Crystal  System  Method  Remark  Shortest edge of the pseudocubic cell [Å]  Middle edge of the pseudocubic cell [Å]  Longest edge of the pseudocubic cell [Å]
non-polar orthorhombic (Pbcn) HfO2 with Ce on 3.12% of the cation sites  stress-free, one quasi-random Hf31CeO64 cell  PBEsol  -  4.925  5.208  5.711
t-phase (P42/nmc) ZrO2 with an uncompensated O-vacancy concentration of 3.12% of O sites  sharing the in-plane lattice of the polar phase's (001) film at 0% biaxial strain, in the orientation where its own energy is lowest, Zr32O62 computational cell  PBEsol  not checked against measurements  5.052  5.055  5.254